Computed values

At the LC-ωPBE level, an N dangling bond (backed by two Si) near the interface of Si3N4 on the polar faces of GaN (5.2 Å into the amorphous Si3N4 from interface 1, the Ga face, (0001), of GaN against Si3N4, total charge 0, reaction: N• + H2 → N-H + H) (remark: one path at one site in one model; not checked against measurements) shows a forward barrier of 0.69 eV, a reverse barrier of 1.02 eV and a reaction energy (final less initial state) of -0.33 eV. At the RPBE level, a defect-free In-O bonding site near the interface of an a-SiO2 film on a-InGaZnO4 (model 2) (0.4 Å into the amorphous SiO2 from interface 1, total charge 0, reaction: In-O + NH3 → In-NH2 + H-O) (remark: one path at one site in one model; the bonds that change differ from those named; may include a change elsewhere in the stack; not checked against measurements) shows a forward barrier of 2.92 eV, a reverse barrier of 0.44 eV and a reaction energy (final less initial state) of 2.48 eV. According to HISS, a Si dangling bond (backed by three O) near the interface of SiO2 on the polar faces of 4H-SiC (4.6 Å into the amorphous SiO2 from interface 1, the Si face, (0001), of 4H-SiC against SiO2, total charge 0, reaction: Si-F + H2O → Si-OH + HF) (remark: one path at one site in one model; the bonds that change differ from those named; an end point may not be fully relaxed; not checked against measurements) has a forward barrier of 1.66 eV, a reverse barrier of 1.25 eV and a reaction energy (final less initial state) of 0.41 eV. At the RPBE level, a near-interface Si dangling-bond defect (two Ge neighbors, one Si neighbor) in HfO2/SiO2/strained Si0.75Ge0.25(001) (lattice-matched in plane to Si) (0.6 Å into the Si0.75Ge0.25 from interface 4, the lower (001) face of Si0.75Ge0.25 against SiO2, total charge 0, reaction: Si• + HCl → Si-Cl + H) (remark: one path at one site in one model; a route with other bond changes is lower; the released atom ends up bonded, not free; not checked against measurements) shows a forward barrier of 0.31 eV and a reverse barrier of 0.71 eV. At the HISS level, oxygen vacancy (V_O) close to the interface between amorphous Al2O3 and amorphous InGaZn4O7 (0.2 Å into the amorphous Al2O3 from interface 1, total charge +2, reaction: H in the O vacancy + H on a nearby anion → the vacancy + H2) (remark: one path at one site in one model; not checked against measurements) shows a forward barrier of 1.83 eV, a reverse barrier of 0.32 eV and a reaction energy (final less initial state) of 1.51 eV. According to r2SCAN+rVV10, regular Hf-O bond near the a-HfO2/a-InGa3Zn2O8 interface (3.0 Å into the amorphous HfO2 from interface 1, total charge 0, reaction: Hf-O + H2 → Hf-H + H-O) (remark: one path at one site in one model; the reactants have a lower arrangement; not checked against measurements) has a forward barrier of 0.41 eV. At the r2SCAN level, oxygen vacancy (V_O) close to the interface between amorphous HfO2 and amorphous In2O3 (2.4 Å into the amorphous In2O3 from interface 1, total charge +1, reaction: H in the O vacancy → the vacancy + H on a nearby anion) (remark: one path at one site in one model; not checked against measurements) shows a forward barrier of 1.41 eV. At the r2SCAN level, an O vacancy near the interface of HfO2/SiO2 on the Si(110) substrate (0.3 Å into the amorphous SiO2 from interface 1, the upper (110) face of Si against SiO2, total charge 0, reaction: Si-Si + H2 → Si-H + H-Si) (remark: one path at one site in one model; not checked against measurements) shows a forward barrier of 1.17 eV, a reverse barrier of 2.34 eV and a reaction energy (final less initial state) of -1.17 eV. At the HISS level, a Si dangling bond (backed by three O) near the interface of SiO2 on Si(001) (model 3) (3.6 Å into the amorphous SiO2 from interface 2, total charge 0, reaction: Si• + H2O → Si-OH + H) (remark: one path at one site in one model; the released atom ends up bonded, not free; not checked against measurements) shows a forward barrier of 1.13 eV. At the RPBE level, a Si₂Ge≡Si• centre near the HfO2/SiO2/Si0.5Ge0.5(001) interface, Si0.5Ge0.5 pseudomorphically strained to Si (0.5 Å into the Si0.5Ge0.5 from interface 1, the upper (001) face of Si0.5Ge0.5 against SiO2, total charge 0, reaction: Si• + H2 → Si-H + H) (remark: one path at one site in one model; the bonds that change differ from those named; the released atom ends up bonded, not free; the same calculation in HSE06 missed its lab check) shows a forward barrier of 1.41 eV, a reverse barrier of 1.23 eV and a reaction energy (final less initial state) of 0.18 eV. According to RPBE, a regular Ga-O bond near the interface of amorphous HfO2 on amorphous InGaZnO4 (1.4 Å into the amorphous InGaZnO4 from interface 1, total charge 0, reaction: among the atoms of Ga-O + HF, a step that breaks Ga-O, In-O, In-O, In-O, In-F, In-O, In-O, Zn-O, Zn-O, O-Hf, O-Hf and Hf-O and forms Ga-F, Ga-O, Ga-O, Ga-O, In-O, In-O, In-O, In-O, Zn-O, O-Hf, Hf-O, Hf-O and Hf-H) (remark: one path at one site in one model; a more direct path may be much lower; may include a change elsewhere in the stack; not checked against measurements) has a forward barrier of 1.38 eV and a reverse barrier of 0.30 eV. According to r2SCAN, regular Zn-O bond near the a-HfO2/a-InGaZn4O7 interface (1.9 Å into the amorphous InGaZn4O7 from interface 2, total charge 0, reaction: Zn-O + H2 → Zn-H + H-O) (remark: one path at one site in one model; may include a change elsewhere in the stack; not checked against measurements) has a forward barrier of 0.76 eV, a reverse barrier of 0.16 eV and a reaction energy (final less initial state) of 0.60 eV. At the r2SCAN+rVV10 level, a regular Si-N bond near the interface of Si2N2O on Si(001) (2.2 Å into the amorphous Si2N2O from interface 1, total charge 0, reaction: Si-N + HF → Si-F + H-N) (remark: one path at one site in one model; the bonds that change differ from those named; may include a change elsewhere in the stack; more than one step, with one saddle converged; not checked against measurements) shows a forward barrier of 0.51 eV and a reverse barrier of 2.33 eV. At the HISS level, a Ga dangling bond with two As and one O back-bond near the Al2O3/cation-terminated In0.5Ga0.5As(001) interface (0.5 Å into the In0.5Ga0.5As from interface 1, the upper cation-terminated (001) face of In0.5Ga0.5As against Al2O3, total charge +1, reaction: Ga-H + H in a bond of the channel → bare Ga + H2) (remark: one path at one site in one model; the bonds that change differ from those named; the reactants have a lower arrangement; not checked against measurements) shows a forward barrier of 0.98 eV. At the HSE06 level, a Si dangling bond (backed by two Si and one O) near the interface of HfO2 on Si(001) (0.4 Å into the Si from interface 1, the upper (001) face of Si against HfO2, total charge +1, reaction: Si-H + H on an anion → bare Si + H2) (remark: one path at one site in one model; a doubtful saddle; no saddle lies above both ends; more than one step, with one saddle converged; this method missed its lab check) shows a forward barrier of 2.34 eV. According to RPBE, the •Si≡Si3 defect near the Al2O3/Si(001) interface (0.9 Å into the Si from interface 1, the upper (001) face of Si against Al2O3, total charge 0, reaction: Si-H + H′2 → Si-H′ + HH′) (remark: one path at one site in one model; more than one step, with one saddle converged; the same calculation in HSE06 missed its lab check) has a forward barrier of 1.53 eV and a reverse barrier of 1.53 eV. According to HSE06, a regular O atom near the interface of amorphous Al2O3 on amorphous InGaZnO4 (3.9 Å into the amorphous InGaZnO4 from interface 2, total charge +1, reaction: O-H → H on another O, sought towards the channel's middle) (remark: one path at one site in one model; may include a change elsewhere in the stack; the reactants have a lower arrangement; not checked against measurements) has a forward barrier of 0.21 eV. At the HSE06 level, oxygen vacancy (V_O) close to the interface between amorphous Al2O3 and amorphous In3GaZn2O8 (0.4 Å into the amorphous Al2O3 from interface 1, total charge +2, reaction: H in the O vacancy + H on a nearby anion → the vacancy + H2) (remark: one path at one site in one model; may include a change elsewhere in the stack; not checked against measurements) shows a forward barrier of 1.14 eV, a reverse barrier of 1.25 eV and a reaction energy (final less initial state) of -0.11 eV. According to r2SCAN+rVV10, an unsaturated bond on a Ga atom bonded to three N atoms, close to the interface of SiO2 on GaN(1-100) (0.7 Å into the GaN from interface 2, total charge 0, reaction: Ga• + H2 → Ga-H + H) (remark: one path at one site in one model; a doubtful saddle; no saddle lies above both ends; not checked against measurements) has a forward barrier of 1.20 eV. At the r2SCAN level, a Ge dangling bond (backed by two Ge and one O) near the interface of SiO2 on Ge(001) (0.6 Å into the Ge from interface 1, total charge +1, reaction: Ge-H + H in a bond of the channel → bare Ge + H2) (remark: one path at one site in one model; an end point may not be fully relaxed; not checked against measurements) shows a forward barrier of 0.68 eV. At the r2SCAN+rVV10 level, a Si dangling bond (backed by two Si and one Ge, a centre of the Pb family) near the interface of SiO2 on Si0.75Ge0.25(001) strained to Si (0.9 Å into the Si0.75Ge0.25 from interface 1, total charge 0, reaction: Si-Cl + H2O → Si-OH + HCl) (remark: one path at one site in one model; not checked against measurements) shows a forward barrier of 0.67 eV, a reverse barrier of 0.18 eV and a reaction energy (final less initial state) of 0.49 eV. At the r2SCAN+rVV10 level, an Al dangling bond (backed by three N) near the interface of Si3N4 on the polar faces of Al0.25Ga0.75N (0.7 Å into the Al0.25Ga0.75N from interface 1, the metal face, (0001), of Al0.25Ga0.75N against Si3N4, total charge 0, reaction: Al-H + H′2 → Al-H′ + HH′) (remark: one path at one site in one model; more than one step, with one saddle converged; not checked against measurements) shows a forward barrier of 0.95 eV and a reverse barrier of 0.95 eV. According to r2SCAN, an As dangling bond (backed by two Ga and one As) near the interface of Al2O3 on As-terminated GaAs(001) (1.6 Å into the GaAs from interface 2, the lower As-terminated (001) face of GaAs against Al2O3, total charge 0, reaction: As-H → bare As + H in a nearby bond) (remark: one path at one site in one model; a route with other bond changes is lower; the bonds that change differ from those named; not checked against measurements) has a forward barrier of 1.19 eV and a reverse barrier of 1.61 eV. At the LC-ωPBE level, an unsaturated bond on a Ga atom bonded to three N atoms, close to the interface of SiO2 on the polar faces of Al0.25Ga0.75N (0.6 Å into the Al0.25Ga0.75N from interface 1, the metal face, (0001), of Al0.25Ga0.75N against SiO2, total charge 0, reaction: Ga• + H2 → Ga-H + H) (remark: one path at one site in one model; the H2 is bound to the site; the released atom ends up bonded, not free; not checked against measurements) shows a forward barrier of 1.28 eV, a reverse barrier of 1.24 eV and a reaction energy (final less initial state) of 0.04 eV. At the HISS level, a Si dangling bond (backed by three Si, a centre of the Pb family) near the interface of interface between Si4O5N2 and Si(001) (0.9 Å into the Si from interface 1, total charge 0, reaction: Si-H → bare Si + H in a nearby bond) (remark: one path at one site in one model; the same calculation in HSE06 missed its lab check) shows a forward barrier of 2.76 eV, a reverse barrier of 0.61 eV and a reaction energy (final less initial state) of 2.15 eV. At the r2SCAN+rVV10 level, a regular Hf-O bond near the interface of monoclinic HfO2(001) on amorphous SiO2 (0.3 Å into the monoclinic HfO2 from interface 1, total charge 0, reaction: Hf-O + H2 → Hf-H + H-O) (remark: one path at one site in one model; not checked against measurements) shows a forward barrier of 1.69 eV, a reverse barrier of 0.53 eV and a reaction energy (final less initial state) of 1.17 eV. At the HISS level, an ordinary Ge–Ge bond in the vicinity of the interface of nitrided GeO2 with (001) germanium (1.1 Å into the Ge from interface 2, total charge 0, reaction: Ge-Ge + H2 → Ge-H + H-Ge) (remark: one path at one site in one model; not checked against measurements) shows a forward barrier of 2.91 eV, a reverse barrier of 2.19 eV and a reaction energy (final less initial state) of 0.72 eV. At the r2SCAN+rVV10 level, an O vacancy near the interface of amorphous HfO2 on single-layer WS2 (6.1 Å into the amorphous HfO2 from interface 1, total charge +1, reaction: H in the O vacancy → the vacancy + H on a nearby anion) (remark: one path at one site in one model; not checked against measurements) shows a forward barrier of 2.75 eV, a reverse barrier of 0.23 eV and a reaction energy (final less initial state) of 2.52 eV. At the HISS level, DB_Si (back-bonded to 1 Ge + 1 O + 1 Si) in the near-interface region of SiO2/Si0.5Ge0.5(001) with Si0.5Ge0.5 strained in plane to Si (0.7 Å into the Si0.5Ge0.5 from interface 2, total charge +1, reaction: among the atoms of Si-H + H on an anion, a step that breaks O-H and forms H-H) (remark: one path at one site in one model; a more direct path may be much lower; the H2 is bound to the site; the same calculation in HSE06 missed its lab check) shows a forward barrier of 0.27 eV and a reverse barrier of 0.08 eV. According to HISS, a regular O atom near the amorphous Al2O3/bixbyite In2O3(001) heterojunction (1.9 Å into the amorphous Al2O3 from interface 2, total charge +1, reaction: O-H → H on another O, sought towards the channel's middle) (remark: one path at one site in one model; not checked against measurements) has a forward barrier of 0.43 eV, a reverse barrier of 0.89 eV and a reaction energy (final less initial state) of -0.46 eV.